DFT results

DFT-PBEsol run on monoclinic Pt3Si finished: V/N = 14.6 Å³/atom